DFT results

compound  space group  system  theory  remark  result
Li-Sn compound Li13Sn5  P-3m1  uniaxial ε_[1-100] = +1.6%, ε⊥ = 0  PET-OMAD-S (machine-learned potential)  -  strain energy Es 0.919 meV/atom; uniaxial tensile stress (negative in compression) 1.045 GPa
Ti2CN  Pmm2  -  TPSS  doubtful: it includes the strain energy of another functional's geometry  total-energy difference E − E(ordered Pmmm) -10.31 meV/atom
Co-Ag-In-Al compound Co2Ag2In3Al3  Pm  -3% (001) biaxial strain  DFT (PBEsol)  -  longest Al bond length in the first coordination shell 3.175 angstrom; strain component in the direction normal to (001) 4.217 %
MoReS3Se  P-6m2  +1% (0001) biaxial strain  WC  -  electronic density of states near the Fermi level (within about 0.4 eV) 0.423 states/eV per atom